{"compound": "Ga7 N4 P3", "space_group": "R3m, no. 160", "system": "uniaxial strain ∥ [0001]: +3%", "method": "DFT (PBEsol)", "unit cell dimension a [Å]": 3.435, "c-axis lattice parameter [Å]": 61.87, "density [g/cm³]": 5.019, "mean nearest-neighbour distance [Å]": 2.078, "shortest P–neighbor distance in the first coordination shell [Å]": 2.249, "longest P–X distance (X = first-shell neighbor) [Å]": 2.421}